r2SCAN meta-GGA gives Al₂CuPt₂NiTi₂ (P4̄m2, #115) an average Bader volume of Ti of 9.3 Å3, an average Bader volume of Ni of 14.8 Å3, an average Bader volume of Pt of 25.8 Å3, an average Bader volume of Cu of 14.5 Å3 and an average Bader volume of Al of 6.7 Å3.